DFT results

When Mo on Si's site in 4H-SiC in P63mc (4H polytype, quasi-cubic (k) Si site, neutral, 2 unpaired electrons) is calculated with hybrid DFT (HSE06) (remark: from a small supercell, whose images affect the defect strongly), the distance from Mo to C (the 3 nearest C) is 2.01 Å, the stretching force constant between Mo and C (the 3 nearest C) is 13.3 eV/Å², the distance from Mo to C (the 4th nearest C) is 2.06 Å and the stretching force constant between Mo and C (the 4th nearest C) is 10.4 eV/Å². We ran DFT-PBEsol on Mo on C's site in C in Fd-3m (charge +1, 1 unpaired electron) (remark: rough, as its electronic state depends on the k-points) and found that its distance from Mo to C (the 4 nearest C) is 1.85 Å.